DFT results

Task: estimate the DD-r²SCANH+SOC result for a neutral Xe interstitial in Ba2LaCu5S6 in C2/m (42-atom cell).
Answer: computed largest energy gap near the Fermi level 1.687 eV and computed occupied-unoccupied gap 1.687 eV

Task: estimate the LDA result for the Cu₂Au₄Ba₃(001) surface in C2/m (8.7 Å thin film) (remark: doubtful: it includes the strain energy of another functional's geometry).
Answer: surface energy σ 0.82 J m⁻²